Calculated properties

Compound	Symmetry	System	Method	Theoretical band-gap energy [eV]
Mo-Ru-Al compound Mo4Ru3Al	Pmmm	fixed Ti4Ru3Al cell	r²SCAN	0.00
GaHNaP	P6_3mc	-	DSH	3.13
ordered Ta0.5Nb0.5C	C2/m	ordered R-3m structure	SCAN	0.00
CNaO5Pu	P6_3/mmc	(11-20) in-plane biaxial strain of +3.6%	PBE0	5.20